Computed values

crystal; space group; system; functional; remark; result
AlB2-type YB2; P6/mmm; Bi substituting for Y, 1 in 8; LDA; doubtful: it includes the strain energy of another functional's geometry; substitution energy 4.00 eV
LaAuInGa2; Imm2; (100) surface, 4.3 Å film; PBEsol; -; N(E) within ~0.2 eV of EF 0.509 states/eV per atom
CoAsP; P21/c; -; r2SCAN; -; conduction-band effective mass 1.10 m_0
KHBr2; P6_3/mmc; (11-20)-oriented surface, 10.2 Å thick film; HSEsol; -; CBM depth below vacuum 1.74 eV